Calculated properties

PdAg2Au6 in C2/m, monoclinic | r²SCAN | density of states at the Fermi level 0.26 per eV per atom
Zn5Al in Amm2, orthorhombic | r²SCAN | real part of the dielectric function at 633 nm -39 | imaginary part of the dielectric function at 633 nm 53
Ti6PdSe2 in P-62m | r²SCAN | density of states at the Fermi level 0.48 per eV per atom
Fr2CaTe2 in Ibam, orthorhombic | r2SCAN+rVV10 | principal EFG component Vzz at the Fr site -10.1 ×10²¹ V/m² | asymmetry parameter η of the Fr EFG tensor 0.07 | principal EFG component Vzz at the Ca site -1.48 ×10²¹ V/m² | asymmetry parameter η of the Ca EFG tensor 0.05 | magnitude of the Ca quadrupole coupling constant 1.46 MHz | highest ν_NQR(Ca) 0.313 MHz
Ba4GeSb in Pnma, orthorhombic | r²SCAN | electron occupation of the 5s subshell per antimony atom 1.8 | antimony 5s band centre (filled states only, Fermi level at zero) -9.01 eV | electron occupation of the 5p subshell per antimony atom 4.9 | antimony 5p band centre (filled states only, Fermi level at zero) -2.26 eV
CaMg14VO16 in P4/mmm | r2SCAN+U shifted to the HSE06 gap | energy at which direct absorption first reaches 1 per micrometre 5.08 eV | calculated absorption onset relative to the band gap 2.01 eV | energy at which direct absorption first reaches 10 per micrometre 5.14 eV | absorption coefficient at 589 nm from direct transitions 0.00 per μm | photovoltaic efficiency limit of a 0.5 μm film from direct optical transitions 0.1 %
BaMgAl in I4/mmm | r²SCAN | reflectance at 450 nm 56 % | reflectance at 550 nm 56 % | reflectance at 633 nm 59 % | reflectance at 650 nm 57 %
La2Pt3Ga5 in Ibam, orthorhombic | r²SCAN | electron occupation of the 5d subshell per lanthanum atom 2.1 | lanthanum 5d band centre (filled states only, Fermi level at zero) -2.71 eV | electron occupation of the 4f subshell per lanthanum atom 0.2 | lanthanum 4f band centre (filled states only, Fermi level at zero) -1.98 eV | electron occupation of the 5d subshell per platinum atom 8.9 | platinum 5d band centre (filled states only, Fermi level at zero) -3.70 eV
Ba2Mg4AuGe3 in P-4m2 | r²SCAN | plasma frequency ωp 3.44 eV | root mean square (RMS) electron velocity on the Fermi surface 6.91 ×10⁵ m/s | product of electrical resistivity ρ and carrier mean free path λ 34.0 ×10⁻¹⁶ Ω m² | ħω_p,min 1.17 eV | ωp,max 4.13 eV | figure of merit ρλ along the optimal transport axis 24.0 ×10⁻¹⁶ Ω m²
Sr2CdBiAs in Cmc21, orthorhombic | HSE06 | calculated band gap Eg 0.76 eV
Cs2TlYbF6 in Fm-3m, cubic | HSE06 | calculated minimum vertical gap between the valence and conduction bands 4.65 eV
ZrZn3 in P63/mmc, hexagonal | r²SCAN | bulk elastic modulus 112 GPa
Ca2MgAl3 in R-3m | r²SCAN | ε″ (interband, 0.5 eV) 38 | ε″ (interband, 0.75 eV) 39 | ε″ (interband, 1 eV) 29 | ε″ (interband, 1.25 eV) 23 | ε″ (interband, 1.5 eV) 16 | ε″ (interband, 2 eV) 17
Na2VAs2 in Ibam, orthorhombic | r2SCAN shifted to the HSE06 gap | calculated absorption onset relative to the band gap 0.00 eV | energy at which direct absorption first reaches 10 per micrometre 0.98 eV | absorption coefficient at 589 nm from direct transitions 3.5 per μm | photovoltaic efficiency limit of a 0.5 μm film from direct optical transitions 30.0 %
La4RuPd2 in C2/m, monoclinic | r²SCAN | ΔEf -0.59 eV atom⁻¹
Sr2PdMoO6 in C2/m, monoclinic | r²SCAN | C46 3.1 GPa
C15H22AlNO in P-1, triclinic | r2SCAN+rVV10 | bulk elastic modulus 11 GPa
Sc2Br2Cl in C2/m, monoclinic | r2SCAN+rVV10 | ΔEf -1.78 eV atom⁻¹
ordered RbYTe0.5S1.5 in P3m1, trigonal | r2SCAN + SOC | magnitude of the valence-band spin splitting 0.00 meV | conduction-electron spin splitting 0.00 meV
NaAg3TiS4 in P-43m, cubic | HSE06 | calculated minimum vertical gap between the valence and conduction bands 2.90 eV | calculated band gap with SOC 2.43 eV
LaTiS3 in Pnma, orthorhombic | r²SCAN | electron DOS effective mass 1.2 m0 | conduction band effective density of states Nc at 300 K 3.3e+19 cm⁻³ | separation between the lowest conduction band and the next one of the same spin 0.00 eV | mh 8.6 m0 | hole density-of-states effective mass 6.9 m0 | effective density of states at the valence band edge at 300 K 4.5e+20 cm⁻³
Pt12ZnSn3 in P4/mmm, tetragonal | r²SCAN | mean interband ε″ (800–2500 nm) 30
ordered Sr0.5Ca0.5Zr0.5Ti0.5O3 in F-43m, cubic | r²SCAN | effective mass of electrons 0.73 m0
Ta5Cu in C2/m | r²SCAN | first-neighbor distance r(Ta–Cu) 2.78 Å | Ta–Ta nearest-neighbor distance 2.79 Å
Tl2Pt(IO3)6 in R-3, rhombohedral | r²SCAN | mean Bader basin volume V_Bader of Tl 27.5 Å^3 | mean Bader basin volume V_Bader of Pt 12.4 Å^3 | mean Bader basin volume V_Bader of I 16.6 Å^3 | mean Bader basin volume V_Bader of O 14.7 Å^3
SrMn2Al9 in P6/mmm, hexagonal | r²SCAN | first-neighbor distance r(Mn–Al) 2.34 Å | first-neighbor distance r(Sr–Al) 3.57 Å
Sb2O2S in P21/m, monoclinic | r2SCAN+rVV10 | mean net atomic charge of Sb from Bader analysis 1.68 e | mean net atomic charge of O from Bader analysis -1.28 e | mean net atomic charge of S from Bader analysis -0.80 e
CoPt2 in I4/mmm, tetragonal | r²SCAN | principal EFG component Vzz at the Co site -6.28 ×10²¹ V/m² | asymmetry parameter η of the Co EFG tensor 0.00 | magnitude of the Co quadrupole coupling constant 63.8 MHz | highest ν_NQR(Co) 13.7 MHz
BaPd(SO4)2 in C2/m | r²SCAN | VB1–VB2 splitting 0.21 eV
La2MgZn4In3 in P-4m2, tetragonal | r²SCAN | ΔEf -0.45 eV atom⁻¹
V6PtIn in Pm-3, cubic | r²SCAN | atomic volume 14.6 Å³/atom
EuPdGa3 in Cmcm, orthorhombic | r²SCAN | atomic volume 19.4 Å³/atom